Computed values

Crystal & Space group & Theory & Optical absorption per unit volume of a small spherical particle in water between 400 and 700 nm [μm²/μm³] & Optical absorption per unit volume of a small spherical particle in water between 700 and 1350 nm [μm²/μm³] \\
\hline
ZnAu4Ti & C2/m, No. 12 & DFT-r2SCAN & 11 & 4.8 \\